Formula & Case & Method & Remark & Result \\
\hline
a free-standing (011) film of 8 cation layers cut from polar orthorhombic (Pca21) ZrO2 & polar axis c, 1×2 cell, with 3 × (OH⁻ added on the positive face and H⁺ added on the negative face) per 76 Å² cell & LDA on r2SCAN+rVV10 geometries & not checked against measurements; includes the effect of the field from its faces' net charge; it may have no barrier to the lower form; rough, as the bare film leaves this phase; only metastable & ΔE$_{rxn}$ per pair of charges added to the faces (clean-slab reference, H$_{2}$O consumed, exothermic if negative) -1.486 eV \\
polar o-phase (Pca21) HfO$_{2}$ (011) film with 8 layers of metal ions and vacuum on both sides & polar axis c, with 1 × (Cl⁻ added on the positive face and H⁺ added on the negative face) per 37 Å² cell & PBEsol on r2SCAN+rVV10 geometries & not checked against measurements; rough, as the bare film leaves this phase & ΔE$_{rxn}$ per pair of charges added to the faces (clean-slab reference, HCl consumed, exothermic if negative) -1.335 eV \\